DFT results

- O vacancy near the monoclinic-HfO2(001)/amorphous-SiO2 interface, 0.2 Å into the monoclinic HfO2 from interface 1: HISS (remark: one site in one model; one charge is only metastable; the defect moves or rebonds away from this site; the same calculation in HSE06 missed its lab check) (+2/+1) charge transition level above the VBM of monoclinic HfO2 7.07 eV
- layer of Sc adatoms on the (111) surface of Al3Sc with mixed Al-Sc termination, 1.16 nm² cell: rev-vdW-DF2 (remark: at best metastable in rev-vdW-DF2; lies above a mixture of thinner and denser layers in rev-vdW-DF2; the program warned about an electronic state) work function of the adsorbate-covered surface at 12.1 per nm² 3.83 eV
- an O vacancy near the interface of amorphous ZrO2 on amorphous Al2O3, 5.6 Å into the amorphous ZrO2 from interface 2, at a site bonded to 3 Zr: r2SCAN meta-GGA (remark: one site in one model; shallow levels aren't counted; a nearby site is lower; a lower state of another sort isn't counted; the defect moves or rebonds away from this site; includes a wider rearrangement of the stack; a lower structure may be missing) most stable defect charge state with the Fermi energy at the amorphous ZrO2 valence-band edge 2 e, most stable charge state when EF lies at the CBM of a-ZrO2 0.00 e
- gas-phase dissociative electron attachment e⁻ + BH(NMe2)2 → BH(NMe2)⁻ + NMe2: CCSD(T)//ωB97X-D3(BJ) (remark: not checked against measurements) Eth (thermochemical, 0 K) 4.86 eV
- the reaction BH* → B* + H* on Ru(0001): rev-vdW-DF2 B–H distance in the transition state, breaking bond 1.97 Å, TS imaginary mode frequency with a frozen slab (absolute value) 483 cm^-1, total net Bader charge of the adsorbed species in the TS geometry -0.04 e, ZPE correction to Ea,fwd -0.06 eV
- amorphous In-Ga-Zn oxide (In:Ga:Zn = 4:2:3), O atom (neighbours Zn at 1.95 Å (which has 4 O), Zn at 2.04 Å (4 O), In at 2.13 Å (6 O), In at 2.32 Å (6 O)), defect-free, quenched sample 5: HSE06 ΔSCF on r2SCAN geometries (remark: not checked against measurements; a learned potential made the glass) O 1s core-level binding energy shift relative to the O average in the defect-free film -0.27 eV
- silicon (100) surface, initially bare with p(2×2) buckled dimers, with 8.5 × 10¹⁴ Cl atoms/cm² adsorbed, removal of one surface atom as SiCl2(g), 1.18 nm² cell: r2SCAN+rVV10 (remark: not checked against measurements; a rebuilt layer, which a real surface needn't reach; an upper bound) removal energy at the easiest site found, with any ligands taken from the surface 1.87 eV
- polar orthorhombic (Pca21) ZrO2 with Ba on 3.12% of the cation sites and compensating vacancies on 1.56% of the O sites, (111) film at -2% biaxial strain, one quasi-random Zr31BaO63 cell, lowest unconstrained path found for polarization reversal in 32 formula units: HSE06 on r2SCAN+rVV10 geometries calculated VBM–CBM gap (at the transition state) 5.28 eV
- Lu-substituted m-phase ZrO2 (P21/c) with a Lu cation fraction of 6.25% and a compensating O-vacancy fraction of 1.56%, clamped to the polar phase's (001) plane at -2% biaxial strain, in its own lowest orientation, one quasi-random Zr30Lu2O63 cell: r2SCAN+rVV10 (remark: not checked against measurements) shortest axis of the pseudocubic unit cell 4.970 Å, intermediate pseudo-cubic cell parameter 5.169 Å, longest edge of the pseudocubic cell 5.376 Å
- GaN (gallium(III) nitride), tantalum hopping between interstitial positions, path: the lowest for long-range travel within one plane, charge +2: HSE06 hybrid DFT (remark: a rival form or path lies close; the supercell may bias an open shell's anisotropy; not checked against measurements) ΔP_min, lowest principal value of the transition-state elastic dipole tensor less the orientational average of the ground-state one (P > 0 for expansion) -6.5 eV, intermediate principal value of the saddle-point elastic dipole tensor relative to the orientation-averaged ground state (positive = expansive) 0.2 eV, highest principal value of the activation elastic dipole tensor (saddle point minus orientation-averaged ground state, positive for expansion) 12.2 eV
- Ce-doped polar orthorhombic Hf0.5Zr0.5O2 (Pca2₁) with Ce on 6.25% of cation sites, clamped to the polar phase's (001) plane at -1% biaxial strain, in its own lowest orientation, one quasi-random Hf15Zr15Ce2O64 cell: r2SCAN meta-GGA (remark: not checked against measurements) energy relative to the polar orthorhombic Pca2_1 film 0.0 meV per formula unit
- alpha-quartz silicon dioxide, Au_Si center, net spin 2 μB at charge +1 and 1 μB at charge 0: HSE06 hybrid DFT (remark: such values missed their lab check) ΔE_rel at q = +1, initial geometry q = 0 0.83 eV, Huang–Rhys factor for lattice relaxation after the charge-state change 0 → +1, evaluated in charge state +1 30, effective phonon energy ħΩ in charge state +1, along the +1/0 configuration coordinate 18 meV, ΔE_rel at q = 0, initial geometry q = +1 0.88 eV, Huang–Rhys factor for lattice relaxation after the charge-state change +1 → 0, evaluated in charge state 0 28, effective phonon energy ħΩ in charge state 0, along the +1/0 configuration coordinate 22 meV
- InGaZnO4 in the amorphous phase, O atom (bonded to 1 In and 2 Ga; 2.93 Å from the defect) at interstitial H (charge +1; as a hydroxyl; nearest metals In at 2.3 Å, Ga at 2.4 Å, In at 2.5 Å, Ga at 2.6 Å and Ga at 2.9 Å): r2SCAN meta-GGA (remark: not checked against measurements; a learned potential made the glass; without the cell's charged background, about 0.2 eV higher per unit of positive charge; with the core hole its sign may differ) initial-state contribution to the O 1s binding energy shift from the average over O atoms in the defect-free film -0.06 eV, initial-state contribution to the O 1s binding energy shift, referenced to the same atom with no defect present 0.04 eV
- gas-phase reaction between MoO2F2 and SiH4 yielding the addition product Mo(SiH3O)(OH)F2: ωB97X-D3(BJ) Mo Hirshfeld charge (product) 0.94 e, Si Hirshfeld charge (product) 0.39 e
- second transition state in the aqueous oxidation of the Si-H bond of Si(OSiH3)(SiH3)2-H (a cluster model of silicon's native oxide) by H2O2, 3 further explicit waters, etchant at 1 mol/L, multistep oxidation; at this point: H-O forms, Si-H breaks, O-O breaks and H transfer: ωB97M-V/SMD//B3LYP-D4 Si–H(leaving group) Wiberg bond index 0.58, IAO charge on the central Si atom 0.86 e, q_IAO(leaving H) -0.19 e
- non-crystalline Al2O3 with 7.2 surface OH groups per square nanometer, reaction C6H4N3* + H2 → benzotriazole + H* at a full inhibitor layer of benzotriazole (bound by benzotriazole + OH* → C6H4N3* + H2O; 3.6 per nm²), 1.11 nm² cell, gas at 10 Pa: transition-state theory on HSE06-D3(BJ)//r2SCAN+rVV10 (remark: r2SCAN+rVV10 missed its lab check on layers' densities and losses; includes a surface proton's move; one patch of a glass that a learned potential made; other bonds change too; the loss may only thin the layer; the slab has a lower form) log₁₀ of the net reaction rate per surface site (s⁻¹) at 150 °C, side reactions ignored -15.5, log₁₀ of the net reaction rate per surface site (s⁻¹) at 250 °C, side reactions ignored -12.0, log₁₀ of the net reaction rate per surface site (s⁻¹) at 350 °C, side reactions ignored -9.7, log₁₀ of the net reaction rate per surface site (s⁻¹) at 450 °C, side reactions ignored -8.0